When gaseous Fe(C4H6) (name: (butadiene)iron) is calculated with B2GP-PLYP-D3(BJ)//ωB97X-D3(BJ) (remark: not checked against measurements; a ground state's spin is unsure), the AEA is 0.43 eV and the VDE of the anion is 0.43 eV.
We ran r2SCAN-D4//ωB97X-D3(BJ) on gaseous CF3CH2OH (name: 2,2,2-trifluoroethanol) (remark: not checked against measurements; the ion is at best metastable) and found that its adiabatic electron affinity (AEA) with the anion as a loose complex of fragments is -0.04 eV and its vertical detachment energy (VDE) of the anion as a loosely bound fragment complex is 3.93 eV.
We ran PBE0-D3(BJ)//ωB97X-D3(BJ) on gaseous SiHF2 (name: difluorosilyl radical) (remark: this method's mean absolute error is over its lab check's limit) and found that its AEA is 1.61 eV.
We ran ωB97M-V//ωB97X-D3(BJ) on gaseous C4H15O4Si4 (SMILES C[Si]1O[SiH](C)O[SiH](C)O[SiH](C)O1) (remark: not checked against measurements) and found that its AEA is 1.63 eV.
When gaseous ZrCpBr (name: bromo(cyclopentadienyl)zirconium) is calculated with B2GP-PLYP-D3(BJ)//ωB97X-D3(BJ) (remark: not checked against measurements; a ground state's spin is unsure), the AEA is 0.77 eV and the VDE of the anion is 0.81 eV.
We ran ωB97M-V//ωB97X-D3(BJ) on gaseous CH3CC (remark: not checked against measurements) and found that its AEA is 2.90 eV.
When gaseous RuBr4 (name: ruthenium tetrabromide) is calculated with ωB97M-V//ωB97X-D3(BJ) (remark: not checked against measurements; a ground state's spin is unsure), the AEA is 4.07 eV and the VDE of the anion is 4.70 eV.
We ran PBE0-D3(BJ)//ωB97X-D3(BJ) on gaseous H3PO4 (name: phosphoric acid) (remark: not checked against measurements; the ion is at best metastable) and found that its AEA is 0.09 eV and its VDE of the anion is 0.61 eV.